We ran hybrid DFT (HSE06) on In4Al2P3As3 (#156) and found that its calculated widest gap in the density of states around EF is 1.413 eV and its calculated gap between the highest occupied and lowest unoccupied levels is 1.413 eV.
We ran HISS on Ru substituting for Si in Si (Ia-3) (1 in 64) (remark: doubtful: the k-mesh, or the interpolation on it, may be too coarse) and found that its calculated widest gap in the density of states around EF is 0.456 eV and its calculated gap between the highest occupied and lowest unoccupied levels is 0.456 eV. In experiments on undoped Si (BC8, Ia-3), the band gap is 0.03 eV (direct).
When a Li dopant on a Ge site (Li_{Ge}) in GeSe2 (#122) (sublattice concentration 1/10) is calculated with hybrid DFT (HSE06), the calculated widest gap in the density of states around EF is 1.603 eV, the calculated gap between the highest occupied and lowest unoccupied levels is 0.000 eV, the net magnetic moment of the simulation cell (spin only) is 3 Bohr magnetons and the largest local spin magnetic moment μ_spin is 0.371 Bohr magnetons. Experiment gives undoped GeSe2 (amorphous) an optical gap of 2.2 eV (optical absorption).
When ZrSn2PtS8 (#12) is calculated with hybrid DFT (HSE06), the calculated widest gap in the density of states around EF is 1.564 eV and the calculated gap between the highest occupied and lowest unoccupied levels is 1.564 eV.
When a P dopant on a Te site (P_{Te}) in MgCd3Se2Te2 (#35) (sublattice concentration 1/8) is calculated with hybrid DFT (HSE06), the calculated widest gap in the density of states around EF is 1.595 eV and the calculated gap between the highest occupied and lowest unoccupied levels is 0.000 eV.
When a Cd dopant on a Zn site (Cd_{Zn}) in Mg5ZnO6 (#123) (sublattice concentration 1/4) is calculated with hybrid DFT (HSE06), the calculated widest gap in the density of states around EF is 3.937 eV and the calculated gap between the highest occupied and lowest unoccupied levels is 3.937 eV.
We ran Hartree-Fock on the neutral S vacancy (V_{S}) (site 3 of 3) in TiSn3S7Se (#160) (24-site supercell) and found that its calculated widest gap in the density of states around EF is 6.091 eV and its calculated gap between the highest occupied and lowest unoccupied levels is 6.091 eV.
We ran DD-PBE0 on the neutral Cd vacancy (V_{Cd}) in Cd2SnO4 (#12) (28-site supercell) (remark: doubtful) and found that its calculated widest gap in the density of states around EF is 0.713 eV.
When a Mn dopant on a Bi site (Mn_{Bi}) in Bi2Sb2SeTe5 (#12) (sublattice concentration 1/6) is calculated with HSE06+D3(BJ) (remark: doubtful: the moment doesn't fit the electron count, so bands are partly filled on this k-mesh), the calculated widest gap in the density of states around EF is 0.700 eV, the calculated gap between the highest occupied and lowest unoccupied levels is 0.000 eV, the net magnetic moment of the simulation cell (spin only) is 4.499 Bohr magnetons and the largest local spin magnetic moment μ_spin is 4.419 Bohr magnetons.
We ran DFT (r2SCAN) on neutral antisite Hg on the Li sublattice (Hg_{Li}) in Li2HgBr4 (#121) (35-site supercell) and found that its calculated widest gap in the density of states around EF is 1.896 eV and its calculated gap between the highest occupied and lowest unoccupied levels is 0.315 eV.
When AuCl (#141) is calculated with rSCAN, the calculated widest gap in the density of states around EF is 2.393 eV and the calculated gap between the highest occupied and lowest unoccupied levels is 2.393 eV.
When the neutral O vacancy (V_{O}) (site 3 of 4) in MgCdZn6O8 (#156) (32-site supercell) is calculated with DD-RSH-CAM, the calculated widest gap in the density of states around EF is 2.564 eV and the calculated gap between the highest occupied and lowest unoccupied levels is 2.564 eV.
We ran hybrid DFT (HSE06) on tetradymite-type Bi2Te2Se and found that its calculated widest gap in the density of states around EF is 0.777 eV and its calculated gap between the highest occupied and lowest unoccupied levels is 0.777 eV. Experiment gives Bi2Te2Se (R-3m) a band gap of 0.3 eV (n-type).
We ran PBE0 on a Cl dopant on a S site (Cl_{S}) in Cs2SeS2 (#36) (sublattice concentration 1/12) and found that its calculated widest gap in the density of states around EF is 1.873 eV, its calculated gap between the highest occupied and lowest unoccupied levels is 1.873 eV, its net magnetic moment of the simulation cell (spin only) is 1 Bohr magnetons and its largest local spin magnetic moment μ_spin is 0.285 Bohr magnetons.
We ran hybrid DFT (HSE06) on an In dopant on a Cd site (In_{Cd}) in CdZn3Se2Te2 (#156) (sublattice concentration 1/4) and found that its calculated widest gap in the density of states around EF is 0.895 eV and its calculated gap between the highest occupied and lowest unoccupied levels is 0.000 eV.
When Mg12CSe11 (#146) (far configuration) is calculated with r2SCAN0, the calculated widest gap in the density of states around EF is 1.285 eV, the net magnetic moment of the simulation cell (spin only) is 4 Bohr magnetons and the largest local spin magnetic moment μ_spin is 1.329 Bohr magnetons.
We ran mTASK on GeSi3 (Pm) and found that its calculated widest gap in the density of states around EF is 0.934 eV and its calculated gap between the highest occupied and lowest unoccupied levels is 0.934 eV.
We ran hybrid DFT (HSE06) on the neutral Zn vacancy (V_{Zn}) (site 1 of 3) in Hg2Zn3S3Se2 (#160) (40-site supercell) and found that its calculated widest gap in the density of states around EF is 1.063 eV and its calculated gap between the highest occupied and lowest unoccupied levels is 0.000 eV.
When the neutral Se vacancy (V_{Se}) in Lu2O2Se (#194) (30-site supercell) is calculated with SOGGA, the calculated widest gap in the density of states around EF is 0.646 eV and the calculated gap between the highest occupied and lowest unoccupied levels is 0.290 eV.
When a neutral S vacancy in KBiSSe (R3m) (28-atom cell) is calculated with DD-RSH-CAM, the calculated widest gap in the density of states around EF is 1.451 eV and the calculated gap between the highest occupied and lowest unoccupied levels is 1.451 eV.
We ran HSEsol on As substituting for O (5-fold site) in Cs3ReO4 (Imm2) (25% As) (remark: doubtful: the run may have ended in a false, metastable or unconverged electronic or spin state) and found that its calculated widest gap in the density of states around EF is 1.992 eV and its calculated gap between the highest occupied and lowest unoccupied levels is 0.000 eV.
We ran DFT (PBEsol) on a neutral P vacancy (site 6 of 6) in In3GaAl2P6 (Pm) (24-atom cell) and found that its calculated widest gap in the density of states around EF is 0.300 eV and its calculated gap between the highest occupied and lowest unoccupied levels is 0.000 eV.
When In substituting for Co (site 2 of 2) in Co3B2O6 (Pnnm) (1 in 12) is calculated with HISS (remark: not the ground state; doubtful: the cell isn't fully relaxed), the calculated widest gap in the density of states around EF is 3.576 eV, the calculated gap between the highest occupied and lowest unoccupied levels is 0.092 eV, the net magnetic moment of the simulation cell (spin only) is 32 Bohr magnetons and the largest local spin magnetic moment μ_spin is 2.737 Bohr magnetons.
We ran LMBJ on SrHgO2 (#166) and found that its calculated widest gap in the density of states around EF is 3.810 eV and its calculated gap between the highest occupied and lowest unoccupied levels is 3.810 eV.
When a Ga dopant on a N site (Ga_{N}) in PtN2 (#205) (sublattice concentration 1/16) is calculated with hybrid DFT (HSE06), the calculated widest gap in the density of states around EF is 0.972 eV and the calculated gap between the highest occupied and lowest unoccupied levels is 0.000 eV.
We ran DFT (r2SCAN) on a P dopant on an O site (P_{O}) in CuBiO2 (#71) (sublattice concentration 1/16) and found that its calculated widest gap in the density of states around EF is 0.215 eV and its calculated gap between the highest occupied and lowest unoccupied levels is 0.215 eV.
When the neutral Cs vacancy (V_{Cs}) in CsCu3S2 (#164) (36-site supercell) is calculated with hybrid DFT (HSE06), the calculated widest gap in the density of states around EF is 2.767 eV and the calculated gap between the highest occupied and lowest unoccupied levels is 0.000 eV.
We ran hybrid DFT (HSE06) on SnGe11 (#115) and found that its calculated widest gap in the density of states around EF is 0.416 eV and its calculated gap between the highest occupied and lowest unoccupied levels is 0.416 eV.
When Si substituting for Nb in Ca2Nb2O7 (Fd-3m) (1 in 8) is calculated with hybrid DFT (HSE06), the calculated widest gap in the density of states around EF is 3.077 eV, the calculated gap between the highest occupied and lowest unoccupied levels is 0.000 eV, the net magnetic moment of the simulation cell (spin only) is 1 Bohr magnetons and the largest local spin magnetic moment μ_spin is 0.209 Bohr magnetons. Experimentally, undoped Ca2Nb2O7 (phase not stated) has a band gap of 4.3 eV (powder).
We ran HISS on Zn3Mo2O9 (#11) and found that its calculated widest gap in the density of states around EF is 5.122 eV and its calculated gap between the highest occupied and lowest unoccupied levels is 5.122 eV.
We ran hybrid DFT (HSE06) on a Ge dopant on a B site (Ge_{B}) in SrB2C2 (#140) (sublattice concentration 1/16) and found that its calculated widest gap in the density of states around EF is 0.744 eV and its calculated gap between the highest occupied and lowest unoccupied levels is 0.000 eV.
When InGa2Al3P6 (P3m1) is calculated with hybrid DFT (HSE06), the calculated widest gap in the density of states around EF is 1.963 eV and the calculated gap between the highest occupied and lowest unoccupied levels is 1.963 eV.